interstitial O at the coincidence interface of tetragonal MoSi2(110) with Ti(0001), one solute atom per 0.71 nm², matched at 4:9 surface cells, rotated by 0.1°, Ti strained by 2.8% and 2.5% | DFT-PBEsol (remark: not checked against measurements; an idealized interface, with no sites tried inside the Ti) | most negative segregation energy from an interstitial site in bulk MoSi2 (negative if segregation is favoured): -5.67 eV
BHCl2 on the (110) surface of molybdenum | RPBE//rev-vdW-DF2 (remark: the same calculation in rev-vdW-DF2 missed its lab check on binding energies) | Gibbs adsorption energy within the harmonic approximation at 200 °C and 10 Pa: -0.14 eV | Gibbs adsorption energy within the harmonic approximation at 300 °C and 10 Pa: 0.12 eV | Gibbs adsorption energy within the harmonic approximation at 400 °C and 10 Pa: 0.38 eV
a-In–Ga–Zn–O with cation ratio In:Ga:Zn = 1:4:1, Ga atom (neighbours O at 1.89, 1.93, 1.98 and 2.18 Å; nearest metal Ga at 2.68 Å; 5.16 Å from the defect) with the most spin in its sphere at an O vacancy holding one H (charge 0; as H on metal; the missing O was bonded to 2 Ga; nearest metals Ga at 1.8 Å, Ga at 2.5 Å, Zn at 2.7 Å, Ga at 2.8 Å and Zn at 3.0 Å) | DFT (r2SCAN) (remark: not checked against measurements; a learned potential made the glass; this method's Ga and In couplings were 30 to 70% too small in two measured radicals; the isotropic part lacks core polarization; this form is never the stable one in HSE06) | A_iso(⁶⁹Ga): 2707 MHz | principal value of A(⁶⁹Ga) with the smallest magnitude: 2649 MHz | intermediate-magnitude principal value of the ⁶⁹Ga hyperfine tensor: 2652 MHz | largest-magnitude principal component of the gallium-69 hyperfine interaction: 2820 MHz
OSG (SiCOH) with one methyl group per Si atom (modeled as Si22C22O33H66), reaction Si-O + H2 → Si-H + H-O of one molecule with one Si-O bond, lowest found in a search over such bonds | r²SCAN on r²SCAN+rVV10 geometries (remark: the same calculation in r2SCAN+rVV10 missed its lab check on reaction energies; the glass is a bond-switching model) | net reaction energy E_rxn (reference: molecule in vacuum and empty glass matrix, negative values favorable): 0.88 eV
3C-SiC (space group F-43m), B on C's site, 3C polytype, charge 0, spin 1/2, about C1 symmetry, nucleus: B with 4 Si at 1.92 to 2.02 Å, part of the defect and with the most spin | r²SCAN on HSE06 geometries | C_Q(¹¹B): 2.00 MHz | Voronoi spin population of the atom: 0.298 electrons
ZnInGaO4 (space group R3m), As on Zn's site, ordered model, charge +3, no free-carrier scattering, 1e20 defects/cm³ | HSE06 (partly with r²SCAN force constants) + T-matrix and Boltzmann transport (remark: the same calculation in r2SCAN missed its lab check on dopants that give free carriers; the defect's scattering is probably a little low; the real, disordered material conducts heat much less well) | avg. phonon-defect scattering rate (ΔIFC only, f = 0.5 THz): 0.16 ns⁻¹ | avg. phonon-defect scattering rate (ΔIFC only, f = 1 THz): 3.0 ns⁻¹ | avg. phonon-defect scattering rate (ΔIFC only, f = 1.5 THz): 24 ns⁻¹ | avg. phonon-defect scattering rate (ΔIFC only, f = 2 THz): 120 ns⁻¹ | avg. phonon-defect scattering rate (ΔIFC only, f = 3 THz): 89 ns⁻¹ | avg. phonon-defect scattering rate (ΔIFC only, f = 4 THz): 120 ns⁻¹
amorphous SiO2 with 4.1 OH per 100 Å² of surface, reaction O-H* + SiH2(NEt2)2 → O-SiH(NEt2)2* + H2 (SiH2(NEt2)2 = bis(diethylamino)silane), 1.45 nm² cell | r²SCAN+rVV10 (remark: one patch of a glass that a learned potential made; the slab has a lower form) | interatomic distance across the newly formed Si–O bond in the relaxed product: 1.65 Å
SiCl3OH* → SiCl3* + OH* on Si-terminated Mo5Si3(110) | rev-vdW-DF2 (remark: this method missed its lab check; the saddle is mainly another motion than the bond's breaking) | activation energy from the adsorbed reactant: 0.69 eV | E_TS relative to the gas-phase reactant: 0.20 eV
(0001) face of β-Si3N4 bearing 6.0 NH2 and 6.0 NH per 100 Å², reaction N-H* + SiHCl3 → N-SiCl3* + H2 (first ligand exchange), 1.50 nm² cell | r²SCAN+rVV10 | highest occupied level of the slab relative to the vacuum level before the reaction: -4.24 eV | lowest unoccupied energy level of the starting slab with respect to vacuum: -0.54 eV | slab HOMO energy vs. vacuum after reaction (any gas-phase product removed): -4.87 eV | energy of the slab's lowest unoccupied state relative to the vacuum level after reaction and removal of any gas-phase product: -0.96 eV
single Cu adatom at an A-type step on Cu(111) with Mg in every other edge site | transition-state theory on PBEsol with r²SCAN+rVV10's prefactor (remark: the same calculation in r2SCAN+rVV10 missed its lab check on barriers; the adatom is metastable, as it's lower once it enters or rearranges the surface; the added element's arrangement is assumed) | Γ_edge per path for hops along the step foot at 25 °C: 450000 s⁻¹ | Γ_edge per path for hops along the step foot at 100 °C: 1.1e+07 s⁻¹ | Γ_edge per path for hops along the step foot at 250 °C: 3.9e+08 s⁻¹ | Γ_edge per path for hops along the step foot at 400 °C: 2.9e+09 s⁻¹
surface vacancy V_Al on Al-terminated Al3Hf(001) (D0_22 structure), top atoms shifted to the lowest form found in the cut's own cell | DFT-PBEsol (remark: not checked against measurements) | effective formation energy at 300 °C relative to the stoichiometric bulk crystal: 0.33 eV
reaction H2O* + I* → HI* + OH* on Si-terminated NiSi2(111) | r²SCAN+rVV10//rev-vdW-DF2 (remark: the same calculation in rev-vdW-DF2 missed its lab check; a lower minimum lies just before the saddle; no saddle was found on the path; the top lies below the separated reactants or products) | barrier along the proposed path, relative to the separately adsorbed reactants: 0.23 eV